Crystal & System & Method & Remark & Number of free electrons per dopant \\
\hline
heavily doped Ge (Fd-3m) with P substituting for 1.56% of the host atoms (6.8×10²⁰ cm⁻³) & periodically repeated neutral dopants, lattice constants fixed at the undoped r2SCAN values, no SOC, L-point conduction band edge & HSE06 on r2SCAN geometries & not checked against measurements & 1 \\